First-principles data

## Mn2HfWO8 (space group Cmmm)
r²SCAN+rVV10 results
remark: not the ground state
orientationally averaged effective hole mass (harmonic average): 0.637 mₑ
largest on-site spin moment: 3.451 Bohr magnetons

## NaRhSe2 (space group R-3m, No. 166)
DFT (PBEsol) results
orientationally averaged effective hole mass (harmonic average): 1.504 mₑ

## ordered Hg0.2Zn0.8Te (space group I-4m2, No. 119)
WC results
orientationally averaged effective hole mass (harmonic average): 0.143 mₑ

## Cs4Pb2Cl4I3Br (space group Amm2)
LAK results
orientationally averaged effective hole mass (harmonic average): 0.644 mₑ

## CdSnSCl2 (space group Cmcm, No. 63)
DFT (LDA) results
orientationally averaged effective hole mass (harmonic average): 1.234 mₑ
shear modulus (VRH average): 18.44 GPa
VRH Young's modulus: 48.20 GPa
VRH Poisson's ratio: 0.307

## Ba4Bi2S (space group C2/m)
TASK results
orientationally averaged effective hole mass (harmonic average): 0.482 mₑ

## CsRbAg6Se4 (space group Cm, No. 8)
MS-B86bl results
orientationally averaged effective hole mass (harmonic average): 0.532 mₑ

## Sn3Pb3O8 (space group Pm, No. 6)
mTASK results
orientationally averaged effective hole mass (harmonic average): 1.086 mₑ

## CuCd2AlSe4 (space group I-4, No. 82)
hybrid DFT (HSE06) results
orientationally averaged effective hole mass (harmonic average): 0.374 mₑ

## CaGa2B2O7 (space group R-3c)
DFT (PBEsol) results
remark: doubtful
orientationally averaged effective hole mass (harmonic average): 8.315 mₑ

## TeSe2O6 (space group P21/c)
DFT (PBEsol) results
orientationally averaged effective hole mass (harmonic average): 0.473 mₑ
median photon energy of the optical transitions: 5.233 eV

## Pt4SnGe3Se4 (space group P1, No. 1)
DFT (r2SCAN) results
orientationally averaged effective hole mass (harmonic average): 0.310 mₑ
excess enthalpy over a mechanical mixture of Pca21 PtSnSe and Pca21 PtGeSe: 17.26 meV per atom

## LaInPo2 (space group Amm2, No. 38)
DFT (r2SCAN) results
remark: doubtful: the gap is so narrow that the bands may be inverted
orientationally averaged effective hole mass (harmonic average): 0.166 mₑ

## CaBi2F8 (space group I4/mmm, No. 139)
WC results
remark: doubtful
orientationally averaged effective hole mass (harmonic average): 2.322 mₑ

## ordered GaTe0.5Se0.5 (space group P63mc, No. 186), nanosheet, 3-layer stack
DFT (r2SCAN) results
orientationally averaged effective hole mass (harmonic average): 0.205 mₑ

## PbTi2O5 (space group Pmmn, No. 59)
WC results
orientationally averaged effective hole mass (harmonic average): 1.742 mₑ